Computed values

When Be2GaO2(BO3) (space group Imma) is calculated with r²SCAN, the bulk modulus is 200 GPa.
When Mg3Se4 (space group P2_12_12) is calculated with r2SCAN+rVV10, the volume is 24.3 Å³ per atom.
When the CdZnAs4 (131) surface (space group F222) is calculated with r2SCAN+rVV10, the surface energy is 0.67 J/m².
We ran r2SCAN+rVV10 on magnesium antimonide (Mg3Sb2) (space group P2_13) and found that its density is 3.61 g/cm³ and its cohesive energy is 2.64 eV/atom. In the lab, Mg3Sb2 (P-3m1) shows a density of 4.088 g/cm³ (298 K).
We ran r²SCAN on GeOsSe (space group Pmn2_1) and found that its electronic permittivity by r2SCAN is 17.34.
We ran r2SCAN+rVV10 on the PbAs2Te4 (101) surface (space group C2/m) and found that its surface energy is 0.27 J/m².
We ran r2SCAN+U on CuVO3 (space group R3c) and found that its shear modulus is 40 GPa and its Young's modulus is 109 GPa.
We ran r2SCAN+rVV10 on Ba2ZnBi2 (space group Ibam) and found that its lattice thermal conductivity along a at 300 K by the Boltzmann equation in r2SCAN is 1.38 W/(m K), its lattice thermal conductivity along b at 300 K by the Boltzmann equation in r2SCAN is 1.08 W/(m K), its lattice thermal conductivity along c at 300 K by the Boltzmann equation in r2SCAN is 1.56 W/(m K), its free path beyond which half of the heat is carried at 300 K by the Boltzmann equation in r2SCAN is 20.4 nm, its mean lattice thermal conductivity with one isotope of each element at 300 K by the Boltzmann equation in r2SCAN is 1.34 W/(m K) and its share of the heat-carrying phonons' scattering that is by four-phonon collisions at 300 K by the Boltzmann equation in r2SCAN is 6.2 %.